DFT results

Crystal & Space group & Method & Remark & m$_e$* [m_e] \\
\hline
orthorhombic NaBiZr$_2$O$_6$ & Imm2, orthorhombic & SCAN+rVV10 & - & 0.67 \\
cubic CsRbV$_2$N$_4$ & F$\bar{4}$3m, cubic & r²SCAN & - & 0.26 \\
orthorhombic Ba$_2$TiPbO$_6$ & Amm2, orthorhombic & GGA-PBEsol & doubtful: two programs disagree under PBEsol & 0.56 \\
K2LiSb & R3m & HSEsol & - & 0.18 \\
tetragonal Mn$_2$GeSe$_4$ & I$\bar{4}$2m, tetragonal & GGA-PBEsol & - & 0.80 \\
Sb3InSe2S2Te2 & Cm & r²SCAN+D3(BJ) & doubtful & 0.20 \\
ScSb3Se2Te4 & Pm & HSE06+D3(BJ) & doubtful & 0.25 \\
tetragonal Ba$_3$CdN$_2$O & P4/mmm, tetragonal & OFR2 & - & 0.51 \\
trigonal CdZn$_3$S$_3$Te & P3m1, trigonal & r²SCAN+rVV10 & - & 0.16 \\
orthorhombic InB$_4$N$_5$ & Imm2, orthorhombic & HSE & - & 0.48 \\
triclinic Al$_3$GaS$_6$ & P1, triclinic & r²SCAN+D3(BJ)-ATM & doubtful & 0.46 \\
monoclinic Pb$_5$ZnSe$_6$ & C2/m, monoclinic & GGA-PBEsol & doubtful & 0.16 \\
B4As3P & P-43m & GGA-PBEsol & - & 0.30 \\
trigonal LaAgCdAs$_2$ & P3m1, trigonal & DFT-LDA & doubtful: the gap is so narrow that the bands may be inverted & 0.05 \\
rhombohedral YIn$_3$GaN$_5$ & R3m, rhombohedral & GGA-PBEsol & doubtful: the gap is so narrow that the bands may be inverted & 0.07 \\
monoclinic Fr$_2$MnCdBrCl$_5$ & Cm, monoclinic & r²SCAN & - & 0.54 \\
ZnCdSb4 & Pc & r²SCAN & - & 0.12 \\
orthorhombic HfSn$_2$GeO$_8$ & Pmmm, orthorhombic & r²SCAN-L & - & 0.27 \\
orthorhombic HfPb$_2$GeO$_8$ & Cmm2, orthorhombic & MGGAC & - & 0.24 \\
rhombohedral Rb$_2$K$_2$BeAsP & R3m, rhombohedral & DFT-LDA & - & 0.26 \\
rhombohedral NaRb$_2$TlCl$_6$ & R$\bar{3}$, rhombohedral & HSE & - & 0.58 \\
trigonal Cd$_2$Zn$_2$SSe$_3$ & P3m1, trigonal & GGA-PBEsol & - & 0.09 \\
tetragonal Li$_2$Bi$_2$O$_2$SSe & P4mm, tetragonal & vdW-DF2 & - & 0.32 \\
monoclinic Sc$_2$MnNbO$_7$ & Cm, monoclinic & vdW-DF-cx & doubtful & 5.76 \\
rhombohedral RbZn$_2$BO$_3$Cl$_2$ & R32, rhombohedral & LMBJ & - & 0.68 \\
MgHfIrTl & F-43m & r²SCAN & - & 1.03 \\
Ba3In2O5Se & P4/mmm & GGA-PBEsol & - & 0.17 \\
CaSc2TiO6 & R-3 & r²SCAN & doubtful & 3.60 \\
Mg2CdSn2Te5 & R3m & DFT-LDA & doubtful: the gap is so narrow that the bands may be inverted & 0.51 \\
orthorhombic B$_2$NP & Pmc2$_1$, orthorhombic & HLE17 & doubtful & 0.38 \\
triclinic Zn$_4$SeS$_3$F$_4$ & P1, triclinic & GGA-PBEsol & - & 0.71 \\
monoclinic HfPt$_3$S$_3$Se$_5$ & Pm, monoclinic & HSE06+D3(BJ) & - & 0.38 \\